We ran PBEsol on HSE06 geometries on a Fe atom occupying a Mg lattice site (Fe_Mg) in rock-salt magnesia (charge +2, spin 2, about D4h symmetry, nucleus: Mg with 6 O at 2.05 to 2.16 Å, 3.01 Å from the atom with the most spin, mean of 8 alike) and found that its magnesium-25 quadrupole coupling constant eQV_zz/h is 2.22 MHz and its Voronoi spin population of the atom is 0.002 electrons.